Calculated properties

| Formula | Space group | Case | Theory | Remark | Result |
|---|---|---|---|---|---|
| SrCaSnPbTe4 | P2/m | +3% uniaxial strain along [010], other dimensions held | HSE06 | - | ⟨dNN⟩ 3.232 angstrom; min. Pb–1NN distance 3.297 angstrom; maximum distance from Pb to its first-shell neighbors 3.333 angstrom |
| BaSrAgCuO₄ | Pmmm | +2.4% shear strain between [100] and [001] | r2SCAN | - | ⟨dNN⟩ 2.147 angstrom; min. Ag–1NN distance 2.194 angstrom; maximum distance from Ag to its first-shell neighbors 2.194 angstrom |
| Co5Al4 | I4/mmm | -4.5% biaxial strain in the (001) plane, other dimensions held | PBEsol | - | ⟨dNN⟩ 2.302 angstrom; min. Al–1NN distance 2.227 angstrom; maximum distance from Al to its first-shell neighbors 2.435 angstrom |
| Ga₆AlBN₄As₄ | P1 | +3% biaxial strain in the (001) plane, other dimensions held | r2SCAN | - | ⟨dNN⟩ 2.007 angstrom; min. Al–1NN distance 1.875 angstrom; maximum distance from Al to its first-shell neighbors 1.875 angstrom |
| InGa2NAsP | Pm | on the lattice of InAl2NAsP | r2SCAN | - | ⟨dNN⟩ 2.203 angstrom |
| ordered SrHf₀.₅Ti₀.₅O₃ | I4/m | +3% shear strain between [001] and [110] | HSE06 | - | ⟨dNN⟩ 2.094 angstrom; min. Sr–1NN distance 2.586 angstrom; maximum distance from Sr to its first-shell neighbors 3.154 angstrom |
| Y2NiCd | P21/m | on the lattice of Y2NiZn | r2SCAN | - | ⟨dNN⟩ 2.816 angstrom; average nearest-neighbor distance at the 9-coordinate Cd site 2.971 angstrom |
| Au₄Ga₃Bi₃ | P3m1 | on the lattice of Au4Ga3Sb3 | r2SCAN | - | ⟨dNN⟩ 2.690 angstrom; average Bi-site bond length (first coordination sphere) 3.079 angstrom |
| MnTiF6 | P-1 | -3% biaxial strain in the (010) plane, other dimensions held | PBEsol | - | ⟨dNN⟩ 1.895 angstrom; min. Ti–1NN distance 1.872 angstrom; maximum distance from Ti to its first-shell neighbors 1.877 angstrom |
| Mn₄VFeSn₂N₂ | I4/mmm | on the lattice of Mn4VFeGe2N2 | PBEsol | doubtful | ⟨dNN⟩ 2.021 angstrom; average nearest-neighbor distance at the 8-coordinate Sn site 2.649 angstrom |
| Cr4Mo | R-3m | on the lattice of V4Mo | r2SCAN | - | ⟨dNN⟩ 2.588 angstrom; average nearest-neighbor distance at the 14-coordinate Cr site 2.783 angstrom |
| B27 titanium monosilicide | - | +4.5% shear strain between [001] and [010] | r2SCAN | - | ⟨dNN⟩ 2.448 angstrom; min. Ti–1NN distance 2.543 angstrom; maximum distance from Ti to its first-shell neighbors 2.753 angstrom |
| Sr₂LaFe₃O₉ | P3̄m1 | +1% biaxial strain in the (0001) plane, other dimensions held | r2SCAN | - | ⟨dNN⟩ 2.094 angstrom; min. Fe–1NN distance 1.932 angstrom; maximum distance from Fe to its first-shell neighbors 1.944 angstrom |
| Cu₅AuSn₂ | Amm2 | -2.25% biaxial strain in the (001) plane, other dimensions held | r2SCAN | - | ⟨dNN⟩ 2.606 angstrom; min. Sn–1NN distance 2.665 angstrom; maximum distance from Sn to its first-shell neighbors 2.982 angstrom |
| Al₈N₃As₄Sb | P3m1 | on the lattice of Ga8N3As4Sb | r2SCAN | - | ⟨dNN⟩ 2.171 angstrom |
| GaPdMn₂N | P4/mmm | on the lattice of FePdMn2N | PBEsol | - | ⟨dNN⟩ 2.061 angstrom; average nearest-neighbor distance at the 2-coordinate Ga site 1.878 angstrom |
| RbCoO6Br | P312 | on the lattice of RbCoO6I | r2SCAN | - | ⟨dNN⟩ 1.954 angstrom; average nearest-neighbor distance at the 6-coordinate Br site 1.827 angstrom |
| ordered W₀.₅Mo₀.₅N | P6̄m2 | on the lattice of NbMoN2 | r2SCAN | - | ⟨dNN⟩ 2.186 angstrom; average nearest-neighbor distance at the 6-coordinate W site 2.167 angstrom |
| Pt₂TaS₆ | C2/m | on the lattice of Zr2TaS6 | r²SCAN+rVV10 | - | ⟨dNN⟩ 2.422 angstrom; average nearest-neighbor distance at the 6-coordinate Pt site 2.417 angstrom |
| silver lanthanum tungstate (LaAgW₂O₈) | I4̄ | +1.5% uniaxial strain along [110], other dimensions held | HSE06 | - | ⟨dNN⟩ 1.911 angstrom; min. Ag–1NN distance 2.569 angstrom; maximum distance from Ag to its first-shell neighbors 2.704 angstrom |
| MgTeMoO₆ | P2₁2₁2 | +3% biaxial strain in the (001) plane, other dimensions held | r²SCAN+rVV10 | - | ⟨dNN⟩ 1.853 angstrom; min. Mo–1NN distance 1.711 angstrom; maximum distance from Mo to its first-shell neighbors 1.882 angstrom |
| half-Heusler TiPtGe | F4̄3m | +1.5% uniaxial strain along [110], other dimensions held | HSE06 | - | ⟨dNN⟩ 2.573 angstrom; min. Pt–1NN distance 2.572 angstrom; maximum distance from Pt to its first-shell neighbors 2.589 angstrom |
| Sn₃Cd₃SSe₅ | P3m1 | on the lattice of Pb3Cd3SSe5 | r2SCAN | - | ⟨dNN⟩ 2.736 angstrom; average nearest-neighbor distance at the 4-coordinate Sn site 2.907 angstrom |
| MnP-type nickel germanide | - | +0.75% shear strain between [010] and [100] | r2SCAN | - | ⟨dNN⟩ 2.324 angstrom; min. Ge–1NN distance 2.324 angstrom; maximum distance from Ge to its first-shell neighbors 2.487 angstrom |